Computed values

[r2SCAN+rVV10] α-quartz SiO2(10-10) with 7.6 vicinal silanols per nm², etch step (*O)2Si(OH)2 + H2O(g) → (*O)Si(OH)3 + *OH (H2O breaking the Si-O back bond, with a neighbouring group of the surface as the proton's relay; once the site has reacted with 1 H2O), 1.31 nm² cell (remark: this method missed its lab check on barriers; a higher saddle may lie on the way): activation barrier (from the adsorbed state) = 1.63 eV, transition-state energy (relative to the separated reactants) = 0.95 eV, reverse barrier = 0.97 eV